Task: estimate the HSE06 hybrid DFT result for TiSn2C3 in P63mc.
Answer: calculated E_gap 1.7 eV